Computed values

Calculations on Zr₆Ru₅Pt (Immm) with r²SCAN yield a cell volume per atom of 17.5 Å^3/atom.

With r²SCAN, we obtain for Ti2PdIn (P4/mmm) an ε2 at 0.5 eV excluding the intraband (Drude) term of 75, an ε2 at 0.75 eV excluding the intraband (Drude) term of 41, an ε2 at 1 eV excluding the intraband (Drude) term of 26, an ε2 at 1.25 eV excluding the intraband (Drude) term of 19, an ε2 at 1.5 eV excluding the intraband (Drude) term of 20 and an ε2 at 2 eV excluding the intraband (Drude) term of 15.

With r2SCAN+SOC, we obtain for RbNaBeCl₄ (P2₁/m) a magnitude of the valence-band spin splitting of 0.00 meV, a spin-splitting coefficient αVB of 0.00 eV Å, a spin splitting of the conduction band of 0.00 meV and a CB spin-splitting coefficient α of 0.00 eV Å.

Calculations on Ba₂AlTaS₆ (R-3m) with r²SCAN yield a splitting of the top two valence bands of 0.25 eV.

With r²SCAN, we obtain for double perovskite Ba₂LuReO₆ a modulus of the lutetium nuclear quadrupole coupling e²Qq/h of 43.6 MHz, a maximum lutetium nuclear quadrupole resonance (NQR) frequency of 9.33 MHz, a zz component of the O electric-field-gradient tensor in its principal axis system of 2.81 ×10²¹ V/m², an O quadrupolar asymmetry parameter ηQ of 0.08, a modulus of the oxygen nuclear quadrupole coupling e²Qq/h of 1.74 MHz and a maximum oxygen nuclear quadrupole resonance (NQR) frequency of 0.521 MHz.

Calculations on C4H2KN5O6 (P21/c) with r2SCAN+rVV10 yield an energy above the convex hull of 688 meV atom⁻¹, a cohesive energy (E_coh) of 4.57 eV/atom and a density of 2.11 g/cm³.

Calculations on Zr₂NbSe₄ (C2/m) with r²SCAN (remark: metallic, and in good metals electrons carry most of the heat) yield a bulk-to-shear modulus ratio of 1.80, a speed of longitudinal sound waves of 4.64 km/s, a shear wave velocity of 2.62 km/s, an average elastic wave velocity vm of 2.91 km/s, a Debye temperature of 308 K and a minimum phonon thermal conductivity of 0.69 W/(m·K).

With r²SCAN, we obtain for CaCoB₁₄ (Imma) an electron effective mass for density of states calculations of 0.70 mₑ, an effective DOS Nc (T = 300 K) of 1.5e+19 cm⁻³, an energy separation to the next conduction band of the same spin of 0.25 eV, a hole eff. mass of 2.4 mₑ, a hole DOS effective mass of 3.4 mₑ and a Nv at 300 K of 1.6e+20 cm⁻³.

With r2SCAN+rVV10, we obtain for RbHgBrF2 (P21/m) a splitting of the top two valence bands of 0.14 eV.

With r2SCAN+U, we obtain for Li₄MnFeO₆ (C2) an electron effective mass at 3° from the normal to the ab plane of 5.0 mₑ, an electron effective mass along [010] of 5.1 mₑ and a conduction-band effective mass at 3° from the a axis of 8.4 mₑ.

With r2SCAN+rVV10, we obtain for NbI₅ (niobium pentaiodide) (P2₁/c) a mean atoms-in-molecules (AIM) basin volume for Nb of 14.5 Å3 and a mean atoms-in-molecules (AIM) basin volume for I of 42.6 Å3.

With r2SCAN+rVV10, we obtain for Sr₂Ca₄Bi₃O₂ (I4/mmm) a shortest Ca–O bond length of 2.41 angstrom, a shortest Sr–O bond length of 2.47 angstrom and a shortest Ca–Bi bond length of 3.25 angstrom.

With r²SCAN, we obtain for Er₅Co₄Si₁₄ (P2₁/c) a mean atoms-in-molecules (AIM) basin volume for Er of 14.7 Å3, a mean atoms-in-molecules (AIM) basin volume for Co of 13.3 Å3 and a mean atoms-in-molecules (AIM) basin volume for Si of 16.9 Å3.

With r2SCAN+SOC, we obtain for Rb₂CaCe₂S₆ (C2/m) a bandgap (r2SCAN, SOC included) of 1.43 eV.

Calculations on C₁₀H₁₆BrN₃ (Cc) with r2SCAN+rVV10 yield a shear modulus of 3.6 GPa, a Young modulus of 9.7 GPa, a ν of 0.36, a density of 1.48 g/cm³, a bulk modulus of 10.7 GPa and a Ranganathan–Ostoja-Starzewski anisotropy index of 2.2.

Calculations on BaCaCu2Zn2 (P-3m1) with r²SCAN yield an ε2 at 3 eV excluding the intraband (Drude) term of 6.4 and an ε2 at 5 eV excluding the intraband (Drude) term of 4.0.

Calculations on Sc₁₂C₅O (C2/m) with r²SCAN yield a heat of formation of -0.85 eV/atom.

With r²SCAN, we obtain for Hf₂TiNi₂ (Immm) a hafnium 5d density of states at the Fermi energy per eV per hafnium atom of 1.12, a titanium 3d density of states at the Fermi energy per eV per titanium atom of 0.96 and a nickel 3d density of states at the Fermi energy per eV per nickel atom of 0.39.

With r²SCAN, we obtain for YTiSbO₆ (P-31c) an energy above the convex hull of 20 meV atom⁻¹, a cohesive energy (E_coh) of 6.00 eV/atom, a density of 5.23 g/cm³ and a formation energy per atom including spin-orbit coupling of -2.837 eV/atom.

With r²SCAN, we obtain for V3Mn4Co (P4/mmm) a shortest Mn–Co bond length of 2.50 angstrom and a shortest V–Mn bond length of 2.55 angstrom.

With r²SCAN, we obtain for YMgAg₂ (Fm-3m) a reflectance at 450 nm of 41 %, a reflectance at 550 nm of 49 %, a reflectance at 633 nm of 71 % and a reflectance at 650 nm of 73 %.

With r²SCAN, we obtain for Ti5As3N (P63/mcm) a ρλ product along the least favorable axis of 26.4 ×10⁻¹⁶ Ω m².

With r2SCAN+U, we obtain for NiCo₃O₈ (C2/m) a computed Eg^dir of 1.46 eV.

With r²SCAN, we obtain for La₃Au₂Zn₂Si₄ (Immm) a CIELAB lightness L* of 77, a CIELAB a* (+ red, − green) of -1, a color parameter b* of 1 and a chroma (C*ab) of 2.